Calculated properties

HSE06 run on hexagonal BMg3N3 (P63/m, No. 176), (0001)-oriented surface, 4.5 Å film finished: mean nearest-neighbour distance = 1.754 angstrom, slab thickness d between the centres of the outermost atoms = 2.522 angstrom, closest atom–atom distance = 1.517 angstrom
MS-B86bl run on HfScAs (Pmm2) (remark: doubtful) finished: Im(ñ) at 589 nm = 2.571
HSE06 run on tetragonal NbSbTi2 (P4/mmm, No. 123), (1 1 0)-oriented surface, 7.3 Å film finished: DOS near EF (about ±0.2 eV) = 0.876 states/eV per atom
r2SCAN run on tetragonal Rh2Ti2Y (I4/mmm, No. 139) finished: lattice constant a = 4.231 angstrom, cell length c = 10.61 angstrom